r²SCAN+rVV10 run on O interstitial inside the layer of free-standing monolayer 2H-MoS2 (remark: the same atoms are lower as another defect; not checked against measurements) finished: binding energy of the free neutral atom to the sheet (positive if bound) = 1.78 eV
hybrid DFT (HSE06) run on an adatom of Se on free-standing monolayer 2H-WSe2 (remark: not checked against measurements) finished: binding energy of the free neutral atom to the sheet (positive if bound) = 0.94 eV
r²SCAN+rVV10 run on O adsorbed on free-standing monolayer 1T-SnSe2 (remark: the same atoms are lower as another defect; not checked against measurements) finished: binding energy of the free neutral atom to the sheet (positive if bound) = 3.55 eV
rev-vdW-DF2 run on an adatom of Cu on free-standing monolayer 1T-PtSe2 (remark: not checked against measurements) finished: binding energy of the free neutral atom to the sheet (positive if bound) = 1.80 eV
r²SCAN+rVV10 run on Bi adsorbed on free-standing monolayer 1T-HfSe2 (remark: not checked against measurements) finished: binding energy of the free neutral atom to the sheet (positive if bound) = 0.36 eV
r²SCAN+rVV10 run on adatom of S on the S face on free-standing monolayer MoSSe (Janus 2H) (remark: not checked against measurements) finished: binding energy of the free neutral atom to the sheet (positive if bound) = 2.03 eV